Simulation summary

ordered Si0.125Ge0.875 (space group Amm2, no. 38) by rev-vdW-DF2 -> ΔH_f 0.02 eV atom⁻¹
BeNi (space group Pm-3m, no. 221) by DFT-PBEsol -> density of states within about 0.2 eV of the Fermi energy 0.482 states/eV per atom, Fermi-surface average of v_F 4.303 10⁵ m/s
Al2BrCl2P (space group P2/m, no. 10), +3% [001]/[010] shear strain by PBE+D3(BJ) (remark: without LO-TO splitting) -> ω_max(Γ) 539 1/cm
CrN2Zr (space group P-3m1, no. 164) by DFT-PBEsol (remark: not the ground state) -> lowest q = 0 optical phonon frequency ν_opt (minus sign if imaginary) 173.9 1/cm
ceria (CeO2) (space group Fm-3m), -1% uniaxial strain along [110] by DFT-PBE -> lowest q = 0 optical phonon frequency ν_opt (minus sign if imaginary) 254.0 1/cm
Chevrel-phase Mo6Se8Tl by DFT-PBEsol -> ΔH_f -0.53 eV atom⁻¹
TaNbC2 (space group P-6), on the lattice of TaNbN2 by DFT-PBE -> density of states within about 0.4 eV of the Fermi energy 0.565 states/eV per atom
Ga2In2SeTe3 (space group Fmm2, no. 42), under 4.5 GPa pressure by DFT-PBE -> a-axis lattice constant 6.539 Å, unit-cell edge length b 11.27 Å, unit-cell parameter c 11.38 Å, mass density 6.582 g/cm^3, mean NN distance 2.733 Å, smallest first-neighbour distance of gallium 2.453 Å